First-principles data

r²SCAN predicts that Y2Pt3InSi4 [P-4m2] has a volume-normalised absorption cross-section of a small spherical particle in water over 400–700 nm of 14 μm²/μm³ and a volume-normalised absorption cross-section of a small spherical particle in water over 700–1350 nm of 7.8 μm²/μm³.
r²SCAN predicts that Ag₂SeS [No. 8] has a volume-normalised absorption cross-section of a small spherical particle in water over 400–700 nm of 43 μm²/μm³ and a volume-normalised absorption cross-section of a small spherical particle in water over 700–1350 nm of 4.4 μm²/μm³.
r²SCAN gives Ba2YCu3O7 [Pmmm] a volume-normalised absorption cross-section of a small spherical particle in water over 400–700 nm of 21 μm²/μm³ and a volume-normalised absorption cross-section of a small spherical particle in water over 700–1350 nm of 13 μm²/μm³.
r²SCAN gives PdGeBi [No. 12] a volume-normalised absorption cross-section of a small spherical particle in water over 400–700 nm of 14 μm²/μm³ and a volume-normalised absorption cross-section of a small spherical particle in water over 700–1350 nm of 4.1 μm²/μm³.
r²SCAN gives V₄ReRu [No. 123] a volume-normalised absorption cross-section of a small spherical particle in water over 400–700 nm of 7.5 μm²/μm³ and a volume-normalised absorption cross-section of a small spherical particle in water over 700–1350 nm of 3.8 μm²/μm³.
r²SCAN gives HfVInC [No. 186] a volume-normalised absorption cross-section of a small spherical particle in water over 400–700 nm of 14 μm²/μm³ and a volume-normalised absorption cross-section of a small spherical particle in water over 700–1350 nm of 4.2 μm²/μm³.
r²SCAN gives Ho₃Rh₃Ga₈ [No. 71] a volume-normalised absorption cross-section of a small spherical particle in water over 400–700 nm of 13 μm²/μm³ and a volume-normalised absorption cross-section of a small spherical particle in water over 700–1350 nm of 5.6 μm²/μm³.
r²SCAN predicts that La₃Y₄Ag [No. 123] has a volume-normalised absorption cross-section of a small spherical particle in water over 400–700 nm of 18 μm²/μm³ and a volume-normalised absorption cross-section of a small spherical particle in water over 700–1350 nm of 4.8 μm²/μm³.
r²SCAN predicts that Hf₆RuAl₂ [No. 189] has a volume-normalised absorption cross-section of a small spherical particle in water over 400–700 nm of 13 μm²/μm³ and a volume-normalised absorption cross-section of a small spherical particle in water over 700–1350 nm of 5.5 μm²/μm³.
r²SCAN predicts that TiNiPt₂ [No. 139] has a volume-normalised absorption cross-section of a small spherical particle in water over 400–700 nm of 5.8 μm²/μm³ and a volume-normalised absorption cross-section of a small spherical particle in water over 700–1350 nm of 3.9 μm²/μm³.
r²SCAN gives Pd₄Cu₃As [No. 139] a volume-normalised absorption cross-section of a small spherical particle in water over 400–700 nm of 20 μm²/μm³ and a volume-normalised absorption cross-section of a small spherical particle in water over 700–1350 nm of 4.7 μm²/μm³.
r²SCAN predicts that RhBiSb [No. 14] has a volume-normalised absorption cross-section of a small spherical particle in water over 400–700 nm of 8.2 μm²/μm³ and a volume-normalised absorption cross-section of a small spherical particle in water over 700–1350 nm of 3.3 μm²/μm³.
r²SCAN gives TiTa₃Al₂C₂ [No. 156] a volume-normalised absorption cross-section of a small spherical particle in water over 400–700 nm of 13 μm²/μm³ and a volume-normalised absorption cross-section of a small spherical particle in water over 700–1350 nm of 5.3 μm²/μm³.
r²SCAN gives Pt₆InBi [No. 123] a volume-normalised absorption cross-section of a small spherical particle in water over 400–700 nm of 8.9 μm²/μm³ and a volume-normalised absorption cross-section of a small spherical particle in water over 700–1350 nm of 2.1 μm²/μm³.
r²SCAN predicts that RuIrPdPt [No. 99] has a volume-normalised absorption cross-section of a small spherical particle in water over 400–700 nm of 7.6 μm²/μm³ and a volume-normalised absorption cross-section of a small spherical particle in water over 700–1350 nm of 1.5 μm²/μm³.
r²SCAN gives ScAu₇Zn₅ [No. 44] a volume-normalised absorption cross-section of a small spherical particle in water over 400–700 nm of 17 μm²/μm³ and a volume-normalised absorption cross-section of a small spherical particle in water over 700–1350 nm of 3.2 μm²/μm³.
r²SCAN predicts that ScPdZn₃ [No. 221] has a volume-normalised absorption cross-section of a small spherical particle in water over 400–700 nm of 26 μm²/μm³ and a volume-normalised absorption cross-section of a small spherical particle in water over 700–1350 nm of 4.0 μm²/μm³.
r²SCAN predicts that EuAl₂Si₂ [No. 164] has a volume-normalised absorption cross-section of a small spherical particle in water over 400–700 nm of 7.5 μm²/μm³ and a volume-normalised absorption cross-section of a small spherical particle in water over 700–1350 nm of 4.7 μm²/μm³.
r²SCAN gives Y₄HfZn₅ [No. 123] a volume-normalised absorption cross-section of a small spherical particle in water over 400–700 nm of 15 μm²/μm³ and a volume-normalised absorption cross-section of a small spherical particle in water over 700–1350 nm of 6.0 μm²/μm³.
r²SCAN gives Ag2AuIn [I4/mmm] a volume-normalised absorption cross-section of a small spherical particle in water over 400–700 nm of 14 μm²/μm³ and a volume-normalised absorption cross-section of a small spherical particle in water over 700–1350 nm of 2.4 μm²/μm³.
r²SCAN gives La₅Ga₂Sn₅ [No. 12] a volume-normalised absorption cross-section of a small spherical particle in water over 400–700 nm of 15 μm²/μm³ and a volume-normalised absorption cross-section of a small spherical particle in water over 700–1350 nm of 5.1 μm²/μm³.
r²SCAN gives Ga₂Al₃ [No. 166] a volume-normalised absorption cross-section of a small spherical particle in water over 400–700 nm of 1.9 μm²/μm³ and a volume-normalised absorption cross-section of a small spherical particle in water over 700–1350 nm of 0.65 μm²/μm³.
r²SCAN predicts that SrMg₂Cu₂ [No. 12] has a volume-normalised absorption cross-section of a small spherical particle in water over 400–700 nm of 33 μm²/μm³ and a volume-normalised absorption cross-section of a small spherical particle in water over 700–1350 nm of 3.4 μm²/μm³.
r²SCAN predicts that Hf₃Zr₃GeSb₂ [No. 189] has a volume-normalised absorption cross-section of a small spherical particle in water over 400–700 nm of 17 μm²/μm³ and a volume-normalised absorption cross-section of a small spherical particle in water over 700–1350 nm of 3.4 μm²/μm³.
r²SCAN gives Ti₂BiS [No. 166] a volume-normalised absorption cross-section of a small spherical particle in water over 400–700 nm of 14 μm²/μm³ and a volume-normalised absorption cross-section of a small spherical particle in water over 700–1350 nm of 4.4 μm²/μm³.
r²SCAN gives BaIr₂Zn [No. 160] a volume-normalised absorption cross-section of a small spherical particle in water over 400–700 nm of 16 μm²/μm³ and a volume-normalised absorption cross-section of a small spherical particle in water over 700–1350 nm of 5.8 μm²/μm³.
r²SCAN gives YSc₂As₃ [No. 71] a volume-normalised absorption cross-section of a small spherical particle in water over 400–700 nm of 12 μm²/μm³ and a volume-normalised absorption cross-section of a small spherical particle in water over 700–1350 nm of 3.7 μm²/μm³.
r²SCAN gives Ca₂Ir₂Ga₃Sn [No. 8] a volume-normalised absorption cross-section of a small spherical particle in water over 400–700 nm of 21 μm²/μm³ and a volume-normalised absorption cross-section of a small spherical particle in water over 700–1350 nm of 5.9 μm²/μm³.
r²SCAN+rVV10 gives Ba₂CuAs₃ [No. 69] a volume-normalised absorption cross-section of a small spherical particle in water over 400–700 nm of 15 μm²/μm³ and a volume-normalised absorption cross-section of a small spherical particle in water over 700–1350 nm of 5.9 μm²/μm³.
r²SCAN gives NaPd₆InO₈ [No. 200] a volume-normalised absorption cross-section of a small spherical particle in water over 400–700 nm of 15 μm²/μm³ and a volume-normalised absorption cross-section of a small spherical particle in water over 700–1350 nm of 5.0 μm²/μm³.
r²SCAN gives Sc₃Rh₂Ag [No. 123] a volume-normalised absorption cross-section of a small spherical particle in water over 400–700 nm of 24 μm²/μm³ and a volume-normalised absorption cross-section of a small spherical particle in water over 700–1350 nm of 6.8 μm²/μm³.
r²SCAN predicts that Ba2Cu6P5 [I4/mmm] has a volume-normalised absorption cross-section of a small spherical particle in water over 400–700 nm of 22 μm²/μm³ and a volume-normalised absorption cross-section of a small spherical particle in water over 700–1350 nm of 13 μm²/μm³.